First-principles data

formula  case  method  remark  highest occupied level relative to vacuum on the atom side [eV]  LUMO energy referenced to vacuum at the atom-bearing face [eV]
single Cd atom on a pristine 2D InSe sheet, one monolayer thick and freestanding  adsorption site, 64-atom periodic sheet  HSE06+rVV10 on r²SCAN+rVV10 geometries  -  -5.60  -4.05
single Ag atom on freestanding pristine monolayer 1T-ZrS2  adsorption site, 48-atom periodic sheet  HSE06+rVV10 on r²SCAN+rVV10 geometries  the spin state depends on the k-mesh  -5.03  -4.77